DFT results

HSE06 run on L10 NbIr, Na_Nb, sublattice concentration 1/16 finished: ΔE_sub = 3.2 eV
PBEsol run on inverse perovskite Ba3GeO(100) (space group Pnma, #62), 11.3 Å slab finished: surface energy = 0.5 J/m²
r2SCAN run on Cu3Sn (space group P6_3/mmc, #194), Ge_Sn, sublattice concentration 1/6 finished: DOS near EF (about ±0.4 eV) = 0.266 states/eV per atom
HISS run on Ga4Al4NP7 (space group Cm) finished: calculated largest gap near EF = 1.404 eV, calculated HOMO-LUMO energy gap ΔEHL = 1.404 eV
HSE06 run on ScHfN2 (space group R-3m, #166), V_Sc^{0}, cell size N_atoms = 28 finished: DOS near EF (about ±0.4 eV) = 0.170 states/eV per atom
r2SCAN run on WAl12 (space group Im-3), Ti substituting for W, 1 in 4 finished: ΔE_sub = 0.4 eV
PET-OMat-S (machine-learned potential) run on Ru2Ni2Cu(110) (space group I4/mmm, #139), 5.5 Å slab finished: surface energy = 2.5 J/m²
HSE06 run on NaPt3O4 (space group Pm-3n, #223), N_O, sublattice concentration 1/16 finished: DOS near EF (about ±0.4 eV) = 0.175 states/eV per atom